At the r2SCAN level, an O atom (bonded to 1 In and 3 Zn; 3.15 Å from the defect) at an O vacancy holding one H (charge +1; as H on metal; the missing O was bonded to 3 In and 1 Zn; nearest metals Zn at 1.8 Å, In at 2.2 Å, In at 2.4 Å, In at 2.6 Å and In at 3.2 Å) in amorphous mixed oxide of indium, gallium and zinc in the atomic proportions 2:1:2 (remark: not checked against measurements; a learned potential made the glass; without the cell's charged background, about 0.2 eV higher per unit of positive charge; with the core hole its sign may differ) shows an O 1s binding energy shift without final-state effects, relative to the O average in the defect-free film of 0.24 eV and an initial-state oxygen 1s core-electron binding energy minus that of the same atom without the defect of 0.09 eV.
At the r2SCAN+rVV10 level, RuO4 adsorbed on TiN(111), with a full layer of NH in the places of the next N (0.93 nm² cell) (remark: a structure isn't fully relaxed; includes a rearrangement of the surface) shows a change in the surface-normal dipole moment per cell on adsorption, positive if its positive end is on the vacuum side of -1.26 e Å, a ΔΦ of 2.45 eV, a ZPE correction to the adsorption energy of 0.02 eV and an entropy change upon adsorption within the harmonic approximation, T = 250 °C, p = 1 bar of -161 J/(mol K).
According to rev-vdW-DF2, the dissociation step *Ir(CH2CHCH2)(CO)3 → *Ir(CH2CHCH2)(CO)2 + *CO on the (110) facet of IrAl terminated by both Al and Ir (remark: this method puts whole depositions too far uphill) has a reaction energy relative to isolated adsorbed species, without coadsorbate interactions of -0.88 eV.
According to a mean-field microkinetic model on RPBE//rev-vdW-DF2 (worse than guessing on published processes), CoSi2 ALD (thermal, substrate: Si-terminated CoSi2(111), pulse 1: Co(acetylacetonate)3, pulse 2: SiH4) (doses: 10 Pa for 2 s then 100 Pa for 10 s, with 5 s purges, acac: acetylacetonate) (remark: this model missed its lab check; growth from the precursor alone may be false; the model has no sink for the precursor's carbon, so any that stays limits growth; no growth of CoSi2; that may be false, as this functional puts deposition too far uphill; not yet steady) has a net growth per cycle (GPC) of Co at 100 °C of 0.00 atoms/nm² and a net growth per cycle (GPC) of Si at 100 °C of 0.00 atoms/nm².